Simulation summary

Compound & Space group & Method & CBM effective mass [m_0] \\
\hline
lanthanum sulfide (La2S3) & #12 & r2SCAN+rVV10 & 0.73 \\